First-principles data

We ran PET-OMat-S (machine-learned potential) on Rb₃KZn₂SnPb in No. 6 and found that its bulk modulus B0 is 12 GPa.
When HfTaFe₄ in No. 216 is calculated with DFT (PBEsol), the bulk modulus B0 is 204 GPa.
When Sc₄PtCu₂Ga in No. 166 is calculated with PET-OMAD-S (machine-learned potential), the bulk modulus B0 is 101 GPa.
When Nb₅B₂P in No. 140 is calculated with PET-OMat-S (machine-learned potential), the bulk modulus B0 is 221 GPa.
When ordered ScTe₀.₅Se₀.₅ in No. 166 is calculated with PET-OMAD-S (machine-learned potential), the bulk modulus B0 is 77 GPa.
When V₂Co₃Ni in No. 5 is calculated with MACE-MPA-0 (machine-learned potential), the bulk modulus B0 is 213 GPa.
When Tl₆Cd₂BiSb in No. 6 is calculated with SevenNet-0 (machine-learned potential) (remark: doubtful: it relaxed to a cell whose proportions differ from the given one's by over 8%), the bulk modulus B0 is 25 GPa.
We ran DFT (PBEsol) on MoPt2Ag in P4/mmm and found that its bulk modulus B0 is 224 GPa.
When Pt₅PdCu₄ in No. 123 is calculated with DFT (PBEsol), the bulk modulus B0 is 231 GPa.
We ran EAM (force field) on Au₃Cu₇ in No. 12 and found that its bulk modulus B0 is 209 GPa.
We ran DFT (PBEsol) on ordered Cd₀.₅Hg₀.₅S₀.₂₅Se₀.₇₅ in No. 38 and found that its bulk modulus B0 is 54 GPa.
We ran DFT (PBEsol) on Tl₂InTiCl₆ in No. 148 and found that its bulk modulus B0 is 15 GPa.
We ran DFT (PBEsol) on Zr₄CoGa in No. 124 and found that its bulk modulus B0 is 118 GPa.
We ran PET-OMat-S (machine-learned potential) on Ti3PdPt2Ge2Si in Amm2 and found that its bulk modulus B0 is 164 GPa.
When Hf₃PtAl₃Ge₂ in No. 189 is calculated with DFT (PBEsol), the bulk modulus B0 is 140 GPa.
When Ag₂Au₂AsF in No. 43 is calculated with DFT (PBEsol), the bulk modulus B0 is 82 GPa.